First-principles data

orthorhombic Cs₂Pt₃Se₄ (space group Fmmm), P_Se defect, 1 in 16 by r²SCAN+D3(BJ) => calculated widest gap near the Fermi level 1.040 eV, calculated gap between filled and empty levels 0.281 eV
orthorhombic Hf₃Zr₄Sc₅Co₂Bi₄ (space group Amm2) by DFT (PBEsol) => volume 21.2 Å³/atom
tetragonal CsLiHgTe₂ (space group I4̄m2), Au_Hg defect, 1 in 5 by HSE06 hybrid DFT (remark: doubtful: it includes the strain energy of another functional's geometry) => substitution energy 1.14 eV
trigonal FeCo₃Ni₂ (space group P3m1) by DFT (PBEsol) => lattice constant a 2.456 Å, lattice constant c 12.08 Å, density 9.209 g/cm³, mean distance to the nearest neighbour 2.444 Å, shortest distance between two atoms 2.434 Å
Pt2Se3 (space group C2/m) by r²SCAN+D3(BJ) => density of states within about 0.4 eV of the Fermi level 0.269 states/eV per atom
stannite Cu2CdSnSe4 (space group I-42m), Mn substituting for Cu, 10% Mn by DFT (PBEsol) (remark: doubtful: the moment doesn't fit the electron count, so bands are partly filled on this k-mesh) => net spin moment of the cell 4.37 μB, largest spin moment on one atom 3.997 μB
monoclinic V₂Mo₂Si₇Ge (space group Cm) by PET-OMat-S (machine-learned potential) => shear modulus (Hill average) 137.7 GPa, Young's modulus (Hill average) 329.5 GPa, highest zone-centre vibration of the computed cell 401.9 cm⁻¹, energy of mixing from VMoGe4 and VMoSi4 in the Cmme structure 10.88 meV/atom, Poisson's ratio (Hill average) 0.196, longitudinal speed of sound in a polycrystal 7.938 km/s
CuBC4N4 (space group P-43m) by HSE06 hybrid DFT => calculated widest gap near the Fermi level 4.820 eV, calculated gap between filled and empty levels 4.820 eV
MgV₂O₂F₈, neutral v_V defect in a sheet, 26-atom cell by SOGGA => ionization energy 9.09 eV
trigonal Mg₃Y₃CuZnGa (space group P3), neutral Gaᵢ defect, 27-atom cell, from the pure elements by WC (remark: doubtful: it includes the strain energy of another functional's geometry) => formation energy 0.18 eV
tetragonal ZrAg₅ (space group P4/mmm), (110) surface, 6.2 Å film by HSE06 hybrid DFT => work function 4.01 eV
hexagonal close-packed aluminum, Li_Al defect, 6.25% Li by WC => density of states within about 0.4 eV of the Fermi level 0.425 states/eV per atom
hexagonal ordered Ta₀.₆Nb₀.₄N (space group P6̄m2), neutral Ta_Nb defect, 40-atom cell by r2SCAN meta-GGA => mean outward shift of the defect site's first shell of neighbours -0.013 Å, largest shift of a host atom 0.014 Å
rhombohedral PdNi₃GeSi₃ (space group R3), neutral V_Si defect, 32-atom cell, from the pure elements by DFT (PBEsol) => formation energy -0.43 eV
trigonal Ca₃STe₂ (space group P3̄m1), (112̄0) surface, 6.4 Å film by SCAN+rVV10 (remark: doubtful: it includes the strain energy of another functional's geometry) => surface energy 0.86 J/m2
tetragonal MgRh₄ZnGa₂ (space group P4/mmm), Co_Zn defect, 1 in 4 by r2SCAN meta-GGA => substitution energy 1.20 eV
hexagonal LaZnSi (space group P6̄m2), (112̄0) surface, 10.4 Å film by HSE06 hybrid DFT => calculated band gap 0.00 eV
cubic LiBa₂RuO₆ (space group Fm3̄m), (110) surface, 11.3 Å film by HSE06 hybrid DFT (remark: doubtful) => calculated band gap 0.40 eV
orthorhombic HfIn₇Bi₈ (space group Imm2), middle pair by HSE12 => density of states within about 0.4 eV of the Fermi level 0.318 states/eV per atom
HfTa2MoC3 (space group R3m), Pb substituting for Ta (site 1 of 2), 1 in 8 by r2SCAN meta-GGA => substitution energy 3.54 eV
orthorhombic KNa₂P (space group Pmmn), (100) surface, 4.9 Å film by r²SCAN+rVV10 => ionization energy 2.57 eV
Al3B2As5 (space group Imm2), (100) surface, 5.6 Å film by HSE06 hybrid DFT => ionization energy 5.61 eV
NiAs-type magnesium telluride (space group P6₃/mmc), (112̄0) surface, 6.3 Å film by HSE06 hybrid DFT => surface energy 0.49 J/m2
cubic Zr₃Zn₃N (space group Fd3̄m), Ta_Zr defect, 1 in 12 by OFR2 (remark: doubtful: it includes the strain energy of another functional's geometry) => substitution energy 0.84 eV
NbMoCo4 (space group P-6m2), Zn substituting for Co (site 2 of 3), 1 in 24 by DFT (PBEsol) (remark: doubtful: the cells may be in different spin or electronic states, so their differences needn't come from the stated change) => density of states within about 0.4 eV of the Fermi level 1.509 states/eV per atom
triclinic In₂SnBr₂I₂ (space group P1̄), neutral Sn_In defect, 35-atom cell by DFT-LDA (remark: doubtful) => net spin moment of the cell 0.000 μB, largest spin moment on one atom 0.000 μB
glaserite-type Rb₃LuP₂O₈, neutral V_Rb defect (7-fold site), 42-atom cell by r2SCAN meta-GGA => net spin moment of the cell 1 μB, largest spin moment on one atom 0.100 μB
cubic MgRhPdZn (space group F4̄3m), (110) surface, 4.3 Å film by HSE06 hybrid DFT => work function 4.17 eV
SnSi3C (space group R3m), (11-20) surface, 7.4 Å film by optPBE-vdW => density of states within about 0.2 eV of the Fermi level 0.231 states/eV per atom
LaNi2GeSb (space group P4/nmm), (110) surface, 8.6 Å film by HSE06 hybrid DFT => calculated band gap 0.00 eV
hexagonal yttrium fluoroselenide (YSeF) (space group P6₃/mmc), (112̄0) surface, 7.9 Å film by HSE06 hybrid DFT => calculated band gap 3.06 eV
tetragonal LaRhGa₃ (space group I4mm) by DFT-LDA => density of states within about 0.2 eV of the Fermi level 0.614 states/eV per atom